Computed values

With r²SCAN, we obtain for Gd2CuSi3 in Fmmm a plasma frequency of 2.42 eV, a root-mean-square Fermi velocity of 4.19 ×10⁵ m/s, an electrical resistivity times electron MFP of 37.8 ×10⁻¹⁶ Ω m², a minimum plasma frequency of 2.17 eV, a maximum plasma energy ħω_p of 2.62 eV and a resistivity–mean free path product along the best axis of 32.6 ×10⁻¹⁶ Ω m². Calculations on MgNiPd<sub>2</sub> in P4/mmm with r²SCAN yield a plasma frequency of 3.30 eV, a root-mean-square Fermi velocity of 3.88 ×10⁵ m/s, an electrical resistivity times electron MFP of 20.2 ×10⁻¹⁶ Ω m², a minimum plasma frequency of 3.26 eV, a maximum plasma energy ħω_p of 3.32 eV and a resistivity–mean free path product along the best axis of 20.0 ×10⁻¹⁶ Ω m².